Computed values

Compound, Theory, Remark, Site-to-site jump frequency per path along the easiest direction at 25 °C [s⁻¹], Site-to-site jump frequency per path along the easiest direction at 100 °C [s⁻¹], Site-to-site jump frequency per path along the easiest direction at 250 °C [s⁻¹], Site-to-site jump frequency per path along the easiest direction at 400 °C [s⁻¹]
lone V ad-atom on W(110), transition-state theory on r²SCAN+rVV10, this method missed its lab check on barriers; functionals disagree on its spin, 970, 81000, 1.3e+07, 2.1e+08